crystal; space group; case; functional; result
TaSrSe3; P6_3/mmc; -; r²SCAN+rVV10; calculated band-gap energy 0.0 eV
Al4RuLaGe2; P4/mmm; -; r²SCAN+rVV10; "crystal density 5.48 g cm⁻³; formation energy with respect to competing phases 31 meV per atom; E_coh 4.85 eV atom⁻¹; N(E_F) 0.28 per eV per atom"
wurtzite CdTe; P63mc; (21-30) surface; r2SCAN meta-GGA; surface energy γ 0.2 J/m2
Mn6Si2B; P-62m; double counting: fixed, kelvin: 600; r²SCAN+DMFT at 600 K with a fixed double counting, paramagnetic; "calculated paramagnetic-phase band gap from dynamical mean-field theory 0.0 eV; largest single-axis instantaneous local moment from dynamical mean-field theory 2.76 μ_B"
SnZnCu2TeSe3; Cm; -; r²SCAN+rVV10; "shear modulus 26 GPa; E-modulus 68 GPa"
A15 IrNb3; -; -; r²SCAN+rVV10; net magnetic moment μ 0.0 μ_B/atom
HoNaTe2; R-3m; (0001) face; r²SCAN+rVV10; surface energy γ 0.5 J/m2
VTi2ZrC4; Cmmm; -; r2SCAN meta-GGA; ΔH_f -0.8 eV atom⁻¹
ordered In0.5Al0.5Sb; I-42d; -; HSE06 hybrid DFT; "calculated lowest direct bandgap 1.24 eV; calculated E_gap with SO coupling 1.01 eV"
Ti5Cu; Cmmm; -; r2SCAN meta-GGA; net magnetic moment μ 0.0 μ_B/atom
Y11Al20VO48; F222; -; r2SCAN meta-GGA; V/N 11 Å³/atom
Pt5TiSi; P4/mmm; -; r2SCAN meta-GGA; net magnetic moment μ 0.0 μ_B/atom